Simulation summary

When ScFeGe (I4/mmm) is calculated with SevenNet-0 (machine-learned potential) (remark: doubtful: it relaxed to a cell whose proportions differ from the given one's by over 8%), the energy of formation is -0.65 eV/atom. We ran r2SCAN+SOC on the (100) surface plane of Mg2YAu2 (I4/mmm) (8.1 Å film) (remark: doubtful: it includes the strain energy of another functional's geometry) and found that its surface energy is 1.03 J/m2. When ordered Mg0.25Hg0.75S0.25Te0.75 (Pm) is calculated with PBEsol+D3(BJ), the calculated band gap is 0.00 eV. When TaCo6Al5 (Cmmm) is calculated with r²SCAN (remark: doubtful), the energy of formation is -0.50 eV/atom. When Ba3ScNb2O9 (P-3m1) is calculated with optPBE-vdW, the density of states within about 0.4 eV of the Fermi level is 0.211 states/eV per atom. When the (11-20) surface of Ta4AuSiC2 (P-6m2) (7.9 Å film) is calculated with GGA-PBEsol, the surface energy is 2.79 J/m2. We ran r²SCAN on neutral V(Te) in CuTe2Se2 (P-1) (30-atom cell, from the pure elements) and found that its defect formation energy is 0.55 eV. When Bi substituting for Sn in GeSiCSn (Pmc21) (1 in 8) is calculated with GGA-PBEsol, the substitution energy is 1.08 eV. When a 2D slab of ordered GaTe0.5S0.5 (P63mc) (1 layer) is calculated with HSE06+D3(BJ) (remark: doubtful), the ionization energy is 5.27 eV. When the (110) surface plane of AuSbTe (C2/c) (8.4 Å film) is calculated with r²SCAN, the surface energy is 0.18 J/m2. We ran GGA-PBEsol on O(F) in BaRhF6 (R-3m) (1 in 18) and found that its density of states within about 0.4 eV of the Fermi level is 0.510 states/eV per atom, its spin polarisation near the Fermi level is -45.90 %, its net spin moment of the cell is 4 μB and its largest spin moment on one atom is 0.766 μB. We ran r2SCAN+D3(BJ) on neutral Vac(Cl) in VCl3 (P-31m) (24-atom cell) and found that its mean outward shift of the defect site's first shell of neighbours is 0.361 Å and its largest shift of a host atom is 0.367 Å. When ordered Zr0.75Ti0.25Se2 (R-3m) is calculated with rVV10, the elastic constant C33 is 39.30 GPa, the elastic constant C44 is 2.78 GPa and the Poisson's ratio (Hill average) is 0.320. We ran BLYP on Cd(Cu) in RhNiCuZn (F-43m) (1 in 8) and found that its density of states within about 0.4 eV of the Fermi level is 1.185 states/eV per atom. When the (11-20) surface plane of MgLaSc2Pd4 (R-3m) (6.8 Å film) is calculated with r²SCAN, the surface energy is 1.21 J/m2. When neutral V(Ag) (site 3 of 3) in Ba2Ag4Bi3Sb (P-4m2) (30-atom cell, from the pure elements) is calculated with GGA-PBEsol, the defect formation energy is 0.15 eV. We ran r2SCAN+SOC on YRu2CP (Cmcm) (remark: doubtful: it includes the strain energy of another functional's geometry) and found that its energy of formation is -0.81 eV/atom. When Sc4C3 (I-43d) is calculated with TASK, the onset of strong absorption (10 per μm) is 1.638 eV, the reflectance at 589 nm is 41.30 %, the refractive index at 589 nm is 4.335, the extinction coefficient at 589 nm is 1.038, the refractive index at 193 nm is 2.205 and the extinction coefficient at 193 nm is 1.547. We ran HISS on the (001) surface plane of CaPd4P2 (P42/mnm) (7.4 Å film) and found that its work function is 4.24 eV. When the (10-10) surface of Ca2VIr3 (P63/mmc) (14.2 Å film) is calculated with HSE12, the work function is 3.09 eV. We ran GGA-PBEsol on the (100) surface of LiBaBi (P4/nmm) (12.4 Å film) and found that its electron affinity is 2.20 eV. We ran mBEEF on γ-H4NBr (P4/nmm) (remark: doubtful) and found that its hole mass (harmonic mean over directions) is 1.475 m_e. When Tl substituting for Sn (next to 6 Se) in Sn2Ge3SSe4 (Cm) (1 in 6) is calculated with PET-OMAD-S (machine-learned potential), the substitution energy is 0.07 eV. We ran r2SCAN+rVV10 on the (110) surface plane of half-Heusler ZrNiBi (11.0 Å film) and found that its work function is 4.15 eV.